DFT results

formula  space group  system  theory  remark  result
CdI2-type PdTe$_{2}$  -  -3% biaxial strain in the (0001) plane, other dimensions held  PBEsol  without LO-TO splitting  highest zone-center phonon frequency 197 cm-1
Na2CO3  C2/m  -1% biaxial strain in the (010) plane  r2SCAN  -  mean electron effective mass 0.62 m_e
Ge2 O6 Ti1 Zr1  I4mm  at 10 GPa  PBEsol  -  volume 12 Å³/atom
Ge1 Pd3 Pt1 Si3  Pm  -  PBEsol  -  formation energy -0.6 eV/atom
Au1 Co1  R-3m  -  PET-OMat-S (machine-learned potential)  -  formation energy 0.3 eV/atom
CaMgTi2O6  I-42m  -  MACE-MPA-0 (machine-learned potential)  -  lowest optical phonon at the zone centre (negative if imaginary) -204.3 cm⁻¹
Al2 Nb1 O8 Ta1  C2  -  PBEsol  -  hole mass (harmonic mean over directions) 1.013 m_e
Mg2ZrO4  Fd-3m  -  LDA  -  volume 11 Å³/atom
C3 Hf2 Zr1  Cmcm  -2.4% biaxial strain in the (001) plane  PBE  -  strain normal to the (001) plane 0.998 %
PtCu  P4/mmm  -  PET-OMat-S (machine-learned potential)  -  energy relative to the Amm2 structure -164.3 meV/atom
Co1 Cu3 Ni2 P3  Amm2  -0.5% biaxial strain in the (010) plane  PBE  doubtful  mean in-plane stress, positive in tension -1.009 GPa
K1 Li1 Te2  P6$_{3}$/mmc  at 6 GPa  PBEsol  -  lattice constant a 4.430 Å; lattice constant c 12.85 Å; density 4.583 g/cm³; mean distance to the nearest neighbour 2.873 Å; shortest distance from Li to its first shell of neighbours 2.896 Å; longest distance from Li to its first shell of neighbours 2.896 Å
Ag3 Ni3 Sn2  R3m  -  PW91  -  density of states within about 0.2 eV of the Fermi level 0.587 states/eV per atom
HfTiSnSiO8  I-4m2  at 16 GPa  HSE06  -  calculated band gap 4.6 eV
Ru2 Ta1 Ti1  P4/mmm  +1% biaxial strain in the (110) plane  PBEsol  -  lattice constant a 3.064 Å; lattice constant c 6.363 Å; density 11.99 g/cm³; mean distance to the nearest neighbour 2.650 Å; shortest distance from Ti to its first shell of neighbours 2.630 Å; longest distance from Ti to its first shell of neighbours 2.667 Å
Gd2AuSn4  P-4m2  -  SevenNet-0 (machine-learned potential)  -  formation energy -0.6 eV/atom
Nb1 S4 V1  Cmmm  -  PBEsol  -  lattice constant a 8.216 Å; lattice constant b 8.277 Å; lattice constant c 3.216 Å; density 4.132 g/cm³; mean distance to the nearest neighbour 2.330 Å; shortest distance from V to another atom 2.289 Å
Hf3 O8 Zr1  P2/m  -  PBE  -  volume 13 Å³/atom
Au2 Hg1 Sn1  P-6m2  at 1 GPa  LDA  -  density of states within about 0.4 eV of the Fermi level 0.352 states/eV per atom
NiZnSn2  P-3m1  -3% biaxial strain in the (0001) plane, other dimensions held  r2SCAN  doubtful  energy relative to the unstrained cell 24.45 meV/atom
Ca2 H3 N1 O6  P-62m  -  r2SCAN  doubtful: the cell is unstable against strain in DFT  shear modulus (Hill average) 17.29 GPa; Young's modulus (Hill average) 48.03 GPa; elastic constant C11 118.6 GPa; elastic constant C12 63.49 GPa; elastic constant C13 36.71 GPa; elastic constant C33 137.5 GPa
LiCuMn4S8  F-43m  on the lattice of LiCuTi4S8  PBE  -  largest spin moment on one atom 2.943 μB
NbWReS6  -  sheet, +3.6% biaxial strain in its plane  r2SCAN  -  calculated band gap 0.6 eV
Ag1 Co2 Cu1  Cm  -  MACE-MPA-0 (machine-learned potential)  -  formation energy 0.3 eV/atom